Computed values

crystal	space group	case	theory	remark	result
otherwise hydrogen-covered silicon (001)-(2×1) surface with SB steps in the rebonded configuration	-	reaction SiH3Cl(g) → SiH2Cl* + H* (dissociative adsorption) at two neighbouring rebonded atoms at a step's foot (bare Si and bare Si), lateral cell area of 4.73 nm²	transition-state theory on HSE06-D3(BJ)//r²SCAN+rVV10	r2SCAN+rVV10 missed its lab check on barriers; a barrierless path may exist	log10 r (r in s⁻¹ per free site), from the gas phase at 1 Torr and 800 °C 4.6; log10 r (r in s⁻¹ per free site), from the gas phase at 1 Torr and 1000 °C 4.4
α-quartz SiO2	P3221	C on Si's site next to interstitial O, in its lowest form at each charge	DFT-HSE06	not checked against measurements	(+1/0) CTL above the VBM 1.75 eV; pressure coefficient of the (+1/0) charge transition level with respect to the valence band edge -1 meV/GPa; pressure coefficient of the (+1/0) transition level relative to the conduction band, as depth below the CBM 106 meV/GPa
isolated system of one neutral sodium atom and one neutral technetium atom	-	lowest electronic state found, relative to the separated-atom limit	scalar-relativistic Hartree-Fock	not checked against measurements	interaction energy ΔE<sub>int</sub> at 0.2 Å 8878.1 eV; interaction energy ΔE<sub>int</sub> at 0.25 Å 5481.2 eV; interaction energy ΔE<sub>int</sub> at 0.3 Å 3569.9 eV; interaction energy ΔE<sub>int</sub> at 0.35 Å 2448.9 eV; interaction energy ΔE<sub>int</sub> at 0.4 Å 1755.4 eV; interaction energy ΔE<sub>int</sub> at 0.45 Å 1291.3 eV
the reaction SiH3OH* → SiH2OH* + H* on Mo(110)	-	-	r²SCAN+rVV10//rev-vdW-DF2	the same calculation in rev-vdW-DF2 missed its lab check; it probably has a faster way to split	transition-state energy relative to the adsorbed reactant 0.17 eV; transition-state level on the energy profile, with the gas-phase reactant as zero -2.76 eV
cuprite Cu<sub>2</sub>O	-	Ru at an interstitial site (Ru<sub>i</sub>), under the most favourable growth conditions for the dopant, Δμ_Ru = -0.45 eV relative to the elemental phase	r²SCAN with HSE06 band edges	a lower state may be missing; the guest may have taken a host atom's site; not checked against measurements	defect formation energy ΔH<sub>D</sub>,q (q = +1, E<sub>F</sub> = E<sub>V</sub>) 2.94 eV; defect formation energy ΔH<sub>D</sub>,q (q = 0, E<sub>F</sub> = E<sub>V</sub>) 4.10 eV; defect formation energy at mid-gap 3.96 eV
R-stacked bilayer WS<sub>2</sub> sliding from the AbA BcB to the AbA CaC configuration	-	-2% equibiaxial strain, bottom-up stacking notation, uppercase anions	optB86b-vdW	not checked against measurements	lattice parameter fixed to that of the isolated monolayer at the same strain 3.105 Å; change in electrostatic potential difference across the slab (vacuum above minus vacuum below) 100.2 mV; half the magnitude of the change in 2D out-of-plane polarization on switching 0.443 pC/m; monolayer (1L) 2D stiffness C11 175.7 N/m; monolayer (1L) 2D stiffness C12 35.7 N/m
SiH<sub>3</sub>CH<sub>3</sub>* on Si-terminated NiSi<sub>2</sub>(111)	-	-	rev-vdW-DF2	-	C–H bond distance in the adsorbate 1.10 Å; C–Si bond distance in the adsorbate 1.88 Å; largest Si-H bond length inside the adsorbate 1.50 Å
the gas-phase dissociation GeH3(CF3)⁻ → GeH2(CF3)⁻ + H	-	-	ωB97M-V//ωB97X-D3(BJ)	not checked against measurements; the ion is at best metastable	energy of dissociation at 0 K 0.79 eV
N,N'-dimethylacetamidinate on CoSi(100) with mixed Co–Si termination	-	1.17 nm² cell, Me-amd: N,N'-dimethylacetamidinate	optB88-vdW//rev-vdW-DF2	not checked against measurements; a forced packing, past saturation	average formation energy ΔE<sub>form</sub> per adsorbed species at 4.3 adsorbates/nm², with gaseous CH<sub>4</sub>, NH<sub>3</sub> and H<sub>2</sub> as references 3.31 eV
dissociation of aqueous [Co(C<sub>2</sub>H<sub>7</sub>NO)(H<sub>2</sub>O)<sub>4</sub>]²⁺ into [Co(C<sub>2</sub>H<sub>7</sub>NO)(OH)(H<sub>2</sub>O)<sub>3</sub>]⁺ and H⁺	-	ligand, in any protonation state: ethanolamine	ωB97M-V/SMD//B3LYP-D4 with 12 explicit outer waters	this method missed its lab check; the method's mean absolute error on like measurements is 1.6 log units	dissociation constant (pKa, 25 °C) 7.6; Δ<sub>r</sub>G⦵(25 °C) 43.4 kJ mol⁻¹
Ag in place of one Nb atom in the top plane of the Nb(110) surface	-	-	rev-vdW-DF2	this method missed its lab check on pure metals	Ag_Nb defect formation energy with chemical potentials from solid Ag and solid Nb -0.10 eV; solute segregation energy (zero at the corresponding site 4.6 Å deep, negative where this site is more stable) -0.57 eV
MoOCl<sub>4</sub> adsorbed at the fluorinated (-111) face of monoclinic HfO<sub>2</sub>, 18.3 F per square nanometre	-	molecularly adsorbed at 0.76 per nm²	ωB97M-V//r²SCAN+rVV10	not checked against measurements; the surface is metastable, as it has a lower form	adsorption energy (negative if bound) -0.84 eV
bilayer of α-In2Se3-type In2S3 (fourfold side down) midway between AbBcA BaAcB and AbBcA CbBaC stacking	-	stacking listed bottom to top, anions in uppercase	HSE06-D3(BJ) on r²SCAN+rVV10 geometries	not checked against measurements; a layer's own planes slip at some shifts, so it may keep its form only by symmetry; sensitive to the layer spacing, which this method didn't relax	energy relative to AbBcA BaAcB stacking 29.75 meV per unit cell
an adatom of K on free-standing monolayer 2H-WSe2	-	-	DFT-HSE06	depends on the cell's size; not checked against measurements	neutral defect formation energy referenced to bcc K -0.06 eV
polar orthorhombic (Pca21) HfO2 with Ce on 6.25% of the cation sites, with the dopants filling adjacent cation planes in turn, normal to the polar phase's c axis	-	stress-free, Hf30Ce2O64 cell, lowest unconstrained path found for polarization reversal in 32 formula units	HSE06 on r²SCAN+rVV10 geometries	-	calculated energy band gap (at the transition state) 3.98 eV
cleavage of the Si-N bond in Si(NHSiH<sub>3</sub>)<sub>2</sub>F-NHSiH<sub>3</sub> (a Si3N4 model cluster) by aqueous F⁻	-	3 extra explicit H2O, [etchant] = 1 M, associative pathway	r²SCAN-D4/SMD//B3LYP-D4	this method missed its lab check; the change with temperature is unreliable; ωB97M-V's Si-N barriers are far below those from measured etch rates	per-bond log10 TST rate (rate in s⁻¹) for 1 M etchant at T = 80 °C 0.3